Formula  Symmetry  Case  Theory  Remark  Result
Sb3AsO2S4  Cm  -  DFT (LDA)  doubtful: it includes the strain energy of another functional's geometry  formation energy -0.62 eV per atom
CsBi2F7  Cmmm  at 5 GPa  DFT-PBEsol  -  volume 17.9 Å³ per atom
Hf₂ZrTi₃N₆  C2/m, No. 12  -0.8% uniaxial strain along [100]  rev-vdW-DF2  -  density of states within about 0.4 eV of the Fermi level 0.396 states/eV per atom
C₂ClNO  P-1, No. 2  at 3 GPa  DD-RSH-CAM  -  calculated smallest direct gap 6.671 eV